Q: What does optB88-vdW give for the (11-20) surface of WMoC (R3m) (7.5 Å film)?
A: The average DOS within approximately ±0.2 eV of the Fermi level is 0.732 states/eV per atom.

Q: What does r2SCAN meta-GGA give for a (110)-oriented surface of LaGaSb2 (C2221, orthorhombic) (slab thickness = 4.3 Å)?
A: The E_vac − E_F is 4.65 eV.

Task: estimate the HSE06 hybrid DFT result for ordered Ta0.75Nb0.25P (C2, monoclinic) (remark: doubtful: it includes the strain energy of another functional's geometry).
Answer: excess enthalpy over a mechanical mixture of I41md NbP and I41md TaP -0.993 meV/atom

Task: estimate the SevenNet-0 (machine-learned potential) result for HfMoN2 (P-6m2, hexagonal).
Answer: formation enthalpy -0.94 eV/atom

Task: estimate the r2SCAN meta-GGA result for MgZn2-type ZrRe2 (remark: doubtful: the average over energy may be far from the value at the Fermi level itself, and can even change the other way).
Answer: average DOS within approximately ±0.4 eV of the Fermi level 0.851 states/eV per atom

Task: estimate the GGA-PBE result for the (010) surface of fergusonite LaNbO4 (C2/c) (5.7 Å film) (remark: doubtful: it includes the strain energy of another functional's geometry).
Answer: surface energy 0.88 J/m^2

Q: What does GGA-PBEsol give for a neutral Si interstitial in GeSiCSn (P3m1) (36-atom cell)?
A: The average DOS within approximately ±0.4 eV of the Fermi level is 0.162 states/eV per atom.

Q: What does GGA-PBE give for a neutral oxygen-site vacancy (V_{O}) (site 5 of 6) in ordered Hf0.75Zr0.25O2 (Pmm2, orthorhombic) (24-site supercell, all Δμ = 0 relative to the elemental phases)?
A: The formation energy is 5.82 eV.

Task: estimate the GGA-PBE result for a (100)-oriented surface of GaAl2As3 (I-4m2, tetragonal) (slab thickness = 6.1 Å).
Answer: calculated minimum direct energy gap 0.694 eV

Task: estimate the rSCAN result for a two-dimensional (2D) nanosheet of Hf2TiS6 (C2/m, monoclinic) (layer number N = 1).
Answer: VBM depth below vacuum 6.56 eV

Q: What does PBE+D3(BJ) give for a two-dimensional (2D) nanosheet of HfSnS2Se2 (P2/m, monoclinic) (layer number N = 1)?
A: The formation enthalpy is -0.85 eV/atom.

Q: What does HSE06@PBE give for a (110)-oriented surface of BeZnO2 (I-42d, tetragonal) (slab thickness = 9.1 Å)?
A: The calculated minimum direct energy gap is 4.566 eV.